Cr3TiN4 (Pm-3m) by DFT-r2SCAN => net magnetization 0.3 μB/atom
SrZnSnSe4 (Fdd2) by r²SCAN+rVV10 => net magnetization 0.0 μB/atom
ZrSiPo (P4/nmm) by DFT-r2SCAN => net magnetization 0.0 μB/atom
Cr2F5 (chromium(II,III) fluoride) (C2/c) by r²SCAN+U => net magnetization 0.0 μB/atom
AgIn2AsSe2 (I-4m2) by DFT-r2SCAN => net magnetization 0.0 μB/atom
Hg3CdTe4 (P-43m) by r²SCAN+rVV10 => net magnetization 0.0 μB/atom
Zn2P2S6 (zinc phosphorus trisulfide) (C2/m) by r²SCAN+rVV10 => net magnetization 0.0 μB/atom
Y4SeS5 (C2/m) by DFT-r2SCAN => net magnetization 0.0 μB/atom
Ba3Ga2N4 (Pnna) by DFT-HSE06 => net magnetization 0.0 μB/atom
TiP-type hafnium phosphide (P63/mmc) by DFT-r2SCAN => net magnetization 0.0 μB/atom
La2Pt4ZnSi3 (P-4m2) by DFT-r2SCAN => net magnetization 0.0 μB/atom
ScHfZr4Ge4 (P4/m) by DFT-r2SCAN => net magnetization 0.1 μB/atom
Cu2S (copper(I) sulfide) (P43212) by DFT-r2SCAN => net magnetization 0.0 μB/atom
Y4CuTe3 (Cmmm) by DFT-r2SCAN => net magnetization 0.0 μB/atom
Bi2SeS2 (R-3m) by rev-vdW-DF2 => net magnetization 0.0 μB/atom
Ba4Au3Ga (Pmm2) by r²SCAN+rVV10 => net magnetization 0.0 μB/atom
InAlSeS2 (Cmc21) by DFT-r2SCAN => net magnetization 0.0 μB/atom
Mn3Co4Si (R-3m) by DFT-r2SCAN => net magnetization 1.6 μB/atom
Ti3GeO8 (Amm2) by DFT-r2SCAN => net magnetization 0.0 μB/atom
Mg2V3O8 (C2/m) by r²SCAN+U => net magnetization 0.0 μB/atom
Zr2GeTe (P63/mmc) by DFT-r2SCAN => net magnetization 0.0 μB/atom
NdB6 (neodymium hexaboride) (Pm-3m) by DFT-r2SCAN (remark: 4f moments left out) => net magnetization 0.0 μB/atom
K2MnBr5 (Cmcm) by r²SCAN+rVV10 => net magnetization 0.0 μB/atom
Sc2OsZn (Fm-3m) by DFT-r2SCAN => net magnetization 0.0 μB/atom
Ac3Cu2Ge4 (C2/m) by DFT-r2SCAN => net magnetization 0.0 μB/atom
Rb2Sn2S3 (I213) by r²SCAN+rVV10 => net magnetization 0.0 μB/atom
CaGeTe2 (P4/mmm) by r²SCAN+rVV10 => net magnetization 0.0 μB/atom
Ag2CdGeTe4 (I-4) by DFT-HSE06 => net magnetization 0.0 μB/atom
monticellite (calcium magnesium orthosilicate) (Pnma) by DFT-HSE06 => net magnetization 0.0 μB/atom
Ir3Ge7 (Im-3m) by DFT-r2SCAN => net magnetization 0.0 μB/atom
CaSmGa4 (F-43m) by DFT-r2SCAN (remark: 4f moments left out) => net magnetization 0.0 μB/atom
Hf3SiO8 (I-42m) by r²SCAN+rVV10 => net magnetization 0.0 μB/atom